Calculated properties

Compound  Space group  Method  Result
titanium cobalt silicide TiCoSi4  No. 38  PET-OMat-S (machine-learned potential)  isotropic shear modulus μ (Hill approximation) 44.38 GPa; Hill Young's modulus EH 119.5 GPa
Rh-Cu-Al compound Rh2CuAl2  No. 156  MACE-MPA-0 (machine-learned potential)  isotropic shear modulus μ (Hill approximation) 36.00 GPa; Hill Young's modulus EH 99.61 GPa; elastic stiffness c11 204.3 GPa; elastic stiffness c12 125.7 GPa; elastic stiffness c13 91.67 GPa; elastic stiffness c33 258.5 GPa